First-principles data

Calculations on the reaction Ru(dmbd)(CO)3* → Ru(dmbd)(CO)2* + CO* on Ru(0001) (dmbd: 2,3-dimethylbutadiene) with RPBE//rev-vdW-DF2 (remark: a ligand is bound by another atom than usual; the top lies below the separated reactants or products) yield an intrinsic activation energy of the surface step, from the adsorbed reactant of -0.03 eV.